P3̅m1 HfS2 with Ta at 1.7×10²¹ cm⁻³ on 11.1% of Hf sites, bulk layered crystal, periodic array of neutral dopants, at the undoped r2SCAN+rVV10 lattice, no spin-orbit coupling
functional: HSE06 on r2SCAN+rVV10 geometries
remark: not checked against measurements; unreliable, as the coarse k-mesh may polarize the carriers falsely; its carriers are neither clearly free nor bound
spin splitting of the valence band edge (minority minus majority): 0.011 eV